First-principles data

* the reaction CCHCHCCHCO* → CHCCHCHC* + CO* on Ir(111): RPBE//rev-vdW-DF2 E$_{TS}$ − E$_{IS}$, with the adsorbed reactant as initial state 0.28 eV
* reaction Al(iPr-amd)(CH3)* → Al(iPr-amd)* + CH3* on Al/Ni-terminated NiAl(110), iPr-amd: N,N'-diisopropylacetamidinate: RPBE//rev-vdW-DF2 E$_{TS}$ − E$_{IS}$, with the adsorbed reactant as initial state 0.44 eV
* Rh(CH$_{3}$C(CH$_{2}$)CH$_{3}$)F$_{5}$* → RhF$_{5}$* + CH$_{3}$C(CH$_{2}$)CH$_{3}$* on the Al/Rh-terminated RhAl(110) surface: RPBE//rev-vdW-DF2 (remark: only an estimate, as no saddle converged) E$_{TS}$ − E$_{IS}$, with the adsorbed reactant as initial state 0.47 eV
* step c-[CH(O)CH$_{2}$CH$_{2}$CHCHCH$_{2}$CH$_{2}$CH](ad) → cod(ad) + O(ad) on the (211) facet of Rh, cod: 1,5-cyclooctadiene: RPBE//rev-vdW-DF2 E$_{TS}$ − E$_{IS}$, with the adsorbed reactant as initial state 0.77 eV